r2SCAN+rVV10 predicts that Ti2SeS2 (C2/c, monoclinic) has a heat of formation of -1.6 eV atom⁻¹.
DFT-r2SCAN gives W3SiN6 (P-62m) a heat of formation of -0.7 eV atom⁻¹.
PET-MAD, harmonic, on a structure that the potential relaxed and DFT didn't predicts that MgMoF8 (P-3) has a minimum optical mode frequency at Γ from a machine-learning force field (MLFF, imaginary modes negative) of 7 cm-1, a MLIP highest zone-center phonon frequency without the non-analytical correction of 756 cm-1, a lowest phonon frequency at cell-doubling wavevectors from a machine-learning potential (negative if imaginary) of 5 cm-1 and a highest phonon wavenumber calculated with a machine-learning force field of 756 cm-1.
DFT-r2SCAN gives Zn2BeO3 (P21, monoclinic) a mass per unit volume of 5.26 g cm⁻³, a decomposition energy ΔEd (compound minus competing phases) of 38 meV atom⁻¹ and a cohesive energy (E_coh) of 4.59 eV atom⁻¹.